DFT (LDA) predicts that an AgMo4(010) slab [No. 69] (film thickness 8.8 Å) has an electronic density of states near the Fermi level (within about 0.2 eV) of 0.868 states/eV per atom. DFT (PBE) gives IrCo [No. 123] a theoretical density of 16.53 g/cm³, a ⟨dNN⟩ of 2.596 Å, a mean interatomic distance between iridium and its 12 nearest neighbouring atoms of 2.614 Å and a mean interatomic distance between cobalt and its 12 nearest neighbouring atoms of 2.614 Å. DFT (r2SCAN) predicts that SnPb3Ge4Si4 [Cm] has an electronic density of states near the Fermi level (within about 0.4 eV) of 0.066 states/eV per atom and an energy relative to the composition-weighted average of SnGeSi and PbGeSi in their Cm forms of 10.68 meV/atom. DFT (LDA) predicts that rutile TiO2 has a calculated energy band gap of 1.7 eV. In experiments on it, the band gap is 3.05 eV (rutile, crystalline). DFT (r2SCAN) gives a neutral vacant titanium site (Va_Ti) in Co3Ti3GeSi2 [No. 157] (27-site supercell) an electronic density of states near the Fermi level (within about 0.4 eV) of 0.657 states/eV per atom. DFT (PBEsol) gives CuZn [R-3m] a length of lattice vector a of 2.625 Å, a unit-cell parameter c of 12.49 Å, a theoretical density of 8.617 g/cm³, a ⟨dNN⟩ of 2.575 Å and a shortest interatomic distance d_min of 2.575 Å. In the lab, CuZn (zhanghengite, Pm-3m) shows a density of 8.32 g/cm³ (calculated from X-ray cell). DFT (PBEsol) gives the (11-20) surface of Ti3Pt3Ge2Si [P3m1] (8.4 Å film) an ionization potential (IP) of 4.0 eV. DFT (PBE) predicts that a neutral K vacancy in KPb2 [Fd-3m] (24-atom cell, K-rich) has a formation energy of 1.5 eV. DFT (PBE) gives a ferroelectric TaLiO3(11-20) slab (film thickness 10.3 Å) a CBM depth below vacuum of 3.3 eV. DFT (PBEsol) gives a WGe(001) slab [No. 198] (film thickness 7.5 Å) an electronic density of states near the Fermi level (within about 0.2 eV) of 0.539 states/eV per atom. DFT (PBEsol) gives oxygen substituting for nitrogen (O_N) (next to 3 In and 3 Sc) in ordered Sc0.4In0.4Ga0.2N [No. 160] (1-in-20 replacement) an energy of substitution of -2.6 eV. DFT (PBE) predicts that a Mo5Nb(100) slab [No. 10] (film thickness 8.3 Å) has an electronic density of states near the Fermi level (within about 0.2 eV) of 0.860 states/eV per atom. DFT (r2SCAN) gives a neutral vacant tellurium site (Va_Te) (6-fold site) in SnGe2SeTe2 [No. 156] (24-site supercell) a calculated widest gap in the density of states around EF of 0.364 eV and a calculated energy separation between the highest filled and lowest empty states of 0.364 eV. DFT (PBEsol) gives the (100) surface of Si3CGe2 [Imm2] (7.3 Å film) (remark: doubtful: it includes the strain energy of another functional's geometry) a surface formation energy of 1.1 J m-2. DFT (PBE) predicts that an orthorhombic ZnGeN2(100) slab (film thickness 13.8 Å) has a surface formation energy of 1.5 J m-2. PET-MAD-S 1.6 (machine-learned potential) gives TaSiC2 [No. 156] a shear modulus (VRH average) of 103.4 GPa, a modulus of elasticity (Hill average) of 265.9 GPa, a single-crystal elastic constant C11 of 361.5 GPa, a single-crystal elastic constant C12 of 92.29 GPa, a single-crystal elastic constant C13 of 143.4 GPa and a single-crystal elastic constant C33 of 388.1 GPa.